the reaction MoO2Br2* → MoOBr2* + O* on Mo(110) precovered with 10.7 NH per nm², 1.12 nm² cell
functional: harmonic transition-state theory on r2SCAN+rVV10//rev-vdW-DF2
remark: the same calculation in rev-vdW-DF2 missed its lab check on clean surfaces' barriers; the layer rearranges into a higher form than its reference, and a lower one may exist; no saddle, and the path may rise further; may be too fast, as any rise to the separated fragments isn't counted
log10 of the forward rate constant in s⁻¹ (200 °C): 8.6
log10 of the forward rate constant in s⁻¹ (300 °C): 9.3
log10 of the forward rate constant in s⁻¹ (400 °C): 9.7
log10 of the reaction probability per collision from the gas (300 °C, if the layer doesn't block it): 0.0

surface reaction CHC(ads) + O(ads) → C2(ads) + OH(ads) on Ru(0001)
functional: harmonic transition-state theory on optB88-vdW//rev-vdW-DF2
remark: the same calculation in rev-vdW-DF2 missed its lab check on barriers
log10 of the forward rate constant in s⁻¹ (200 °C, per site at unit coverages): -8.1
log10 of the forward rate constant in s⁻¹ (300 °C, per site at unit coverages): -4.3
log10 of the forward rate constant in s⁻¹ (400 °C, per site at unit coverages): -1.6
log10 of the backward rate constant in s⁻¹ (300 °C, per site at unit coverages): 5.9